Within HSE, interstitial Cr in diamond-cubic Ge [Fd-3m] (at the measured lattice, charge +1, spin 5/2, about Td symmetry, nucleus: Ge with 4 Ge at 2.45 Å, 6.19 Å from the atom with the most spin, mean of 12 alike) (remark: the isotropic part lacks core polarization) is found to have an isotropic ⁷³Ge hyperfine coupling a of -0.50 MHz and an axial ⁷³Ge hyperfine coupling b (A∥ = a + 2b) of -0.02 MHz.